First-principles data

r2SCAN ΔSCF on r2SCAN+rVV10 geometries run on bare InP (110) substrate, surface P atom (bonded to 3 In, and to Ti of the adsorbate; 0.2 Å below the adsorbate-free surface's top heavy atom) beside the adsorbed product of the step Ti(NMe2)4 → Ti(NMe2)3* + NMe2*, coverage 0.68 per nm² (remark: its lab check passed, but had no case like this; the product may have lower forms) finished: P 2p3/2 core-level binding energy (CLBE, from the surface's pre-adsorption vacuum level, aligned to one measured peak) = 133.38 eV, P 2p3/2 relative binding energy (substrate line set to zero) = 0.06 eV, P 2p3/2 XPS shift due to initial-state effects, measured from the substrate's own peak = -0.11 eV, ΔBE_final(P 2p3/2) vs. substrate peak = 0.17 eV
RPBE ΔSCF on r2SCAN+rVV10 geometries run on pristine tungsten (110) substrate, P atom (bonded to 4 W of the surface) of reacted PCl3 (split into P (on W) and 3 × Cl (on W)), coverage 0.88 per nm² (remark: its lab check passed, but had no case like this; other products may be lower) finished: P 2p3/2 binding energy (referenced to the Fermi level, calibrated to one measured line) = 128.26 eV